crystal  symmetry  method  magnetic moment [μB per atom]
LiMg3V3O7  No. 146  r²SCAN  0.00